Q: What does B3LYP-D4/C-PCM give for the second intermediate in the aqueous cleavage of the Ge-H bond of GeH(GeH3)(OH)-H (a cluster model of germanium) by F⁻ (3 further explicit waters, etchant at 1 mol/L, associative path; at this point: with the bond broken and a new group on the center)?
A: The Ge–H_LG distance (LG: leaving group) is 3.454 Å, the Ge–F distance to the incoming group is 1.827 Å and the angle subtended at the central atom by the added group and the leaving group is 89 °.

Q: What does PBE0-D3(BJ) give for gaseous GeH3(hmds) (hmds: bis(trimethylsilyl)amido)?
A: The distance from the central Ge to the ligand H atom is 1.532 Å, the distance from the central Ge to the ligand N atom is 1.846 Å, the IAO net atomic charge on the central germanium atom is 0.62 e and the Bader charge of the central Ge atom is 1.61 e.

Q: What does B3LYP-D4/C-PCM give for the second transition state in the aqueous cleavage of the Ge-H bond of Ge(SiH3)F2-H (a cluster model of SiGe) by F⁻ (3 further explicit waters, etchant at 1 mol/L, associative path; at this point: Ge-O forms, Ge-H breaks and 3 H transfers)?
A: The Ge–H_LG distance (LG: leaving group) is 1.766 Å, the unsigned wavenumber of the imaginary mode is 983 cm-1, the incipient Ge–O bond length is 1.888 Å and the angle between the forming bond and the leaving-group bond is 89 °.

Q: What does PBE0-D3(BJ) give for gaseous GeH2Me2?
A: The distance from the central Ge to the ligand H atom is 1.535 Å, the distance from the central Ge to the ligand C atom is 1.948 Å, the IAO net atomic charge on the central germanium atom is 0.69 e and the Bader charge of the central Ge atom is 1.49 e.